Simulation summary

| Formula | Symmetry | Functional | Remark | Bulk modulus [GPa] |
|---|---|---|---|---|
| Mn₃BeSe₄ | P-43m, cubic | PBEsol | not the ground state | 60 |
| PdAu₃Sn₆ | P3m1, trigonal | PBEsol | - | 86 |
| Ta₃VPd₄ | I4mm, tetragonal | PET-OMat-S (machine-learned potential) | - | 189 |
| MnFe₃Ni | I4mm, tetragonal | MEAM (force field) | - | 160 |
| Ag₂BiInS₄ | Pmn2₁, orthorhombic | PBEsol | doubtful: it relaxed to a cell whose proportions differ from the given one's by over 8% | 53 |
| Sr₃Cu₂In₄ | C2/m, monoclinic | PBEsol | - | 42 |
| BaPtBi₃ | Pmn2₁, orthorhombic | PBEsol | - | 57 |
| TaMo₃ | Immm, orthorhombic | PET-OMAD-S (machine-learned potential) | - | 242 |
| MnFe₃Zn₂Al₂ | Fmmm, orthorhombic | r2SCAN | - | 126 |
| AuInSn | P4₂/mmc, tetragonal | PET-OMAD-S (machine-learned potential) | - | 66 |
| Ca₃PClBr₂ | P4/mmm, tetragonal | PET-OMAD-S (machine-learned potential) | - | 38 |
| CaSb₂O₄ | C2/m, monoclinic | r2SCAN | doubtful: it relaxed to a cell whose proportions differ from the given one's by over 8% | 29 |
| palladium silicide | P4/nmm, tetragonal | PBEsol | - | 191 |
| Ca₄MgAg | P4/mmm, tetragonal | PET-OMAD-S (machine-learned potential) | - | 24 |
| Ta₅W₄ | I4/mmm, tetragonal | PBEsol | - | 253 |
| ordered IrIn₀.₂Al₀.₈ | P4/mmm, tetragonal | PET-MAD-S 1.6 (machine-learned potential) | - | 197 |
| Sr₆HfO₈ | Fm-3m, cubic | PBEsol | - | 94 |
| CdHg3Te4 | Pmn21 | Stillinger-Weber (force field) | - | 42 |
| Sr2PdAg | P4/mmm | PET-OMAD-S (machine-learned potential) | - | 39 |
| CaCu₂Si | P6₃/mmc, hexagonal | PBEsol | - | 74 |
| ordered RuGe₀.₅Sn₀.₅ | P4/mmm, tetragonal | MACE-MPA-0 (machine-learned potential) | - | 201 |
| ordered InAl₀.₅Ga₀.₅O₃ | Cm, monoclinic | MACE-MPA-0+D3(BJ) (machine-learned potential) | - | 76 |
| ordered BeZnTe₀.₅S₁.₅ | Cm, monoclinic | PET-OMat-S (machine-learned potential) | - | 65 |
| Sr2Ag6Sn | P-3m1 | PBEsol | - | 65 |